| compound | system | theory | remark | intrinsic coercive field from the path's steepest slope (forward) [MV/cm] | intrinsic coercive field from the path's steepest slope (backward) [MV/cm] |
|---|---|---|---|---|---|
| La-doped polar orthorhombic HfO$_{2}$ (Pca2₁) with La on 6.25% of cation sites and charge-compensating vacancies on 1.56% of O sites | (001) film at -1% biaxial strain, one quasi-random Hf30La2O63 cell, uniform polarization reversal with the polar and spacer layers swapping roles | r²SCAN | the same calculation in r2SCAN+rVV10 missed its lab check; real films switch at far lower fields | 14.5 | 7.9 |